DFT results

Crystal	Space group	System	Theory	Near-Fermi-level density of states (DOS, window half-width ≈ 0.4 eV) [states/eV per atom]
Mo₃NbC₂N₂	P6̄m2	neutral Nb(Mo) (next to 3 C and 3 N), 32-atom host supercell	HISS	0.185